MoReSe4 (space group P-6m2) was studied in r2SCAN meta-GGA, where its density of electronic states g(E) within roughly 0.2 eV on either side of the Fermi level equals 0.534 states/eV per atom.

MoTaTiW (space group Pmmn) (-3% uniaxial strain along [100]) was studied in r2SCAN meta-GGA, where its density of electronic states g(E) within roughly 0.2 eV on either side of the Fermi level equals 0.955 states/eV per atom, its elastic strain energy equals 10.24 meV per atom and its stress along the uniaxial loading direction (positive for tension) equals -6.878 GPa.

Within DFT (PBEsol), NiCu4 (space group R-3m) (+2.4% uniaxial strain along [0001], other dimensions held) is found to have a density of electronic states g(E) within roughly 0.2 eV on either side of the Fermi level of 0.480 states/eV per atom and an elastic strain energy of 4.644 meV per atom.

Within DFT (PBEsol), Ge4TiV (space group F222) (+3% uniaxial strain along [010], other dimensions held) is found to have a density of electronic states g(E) within roughly 0.2 eV on either side of the Fermi level of 0.476 states/eV per atom, an elastic strain energy of 9.661 meV per atom and a stress along the uniaxial loading direction (positive for tension) of 6.706 GPa.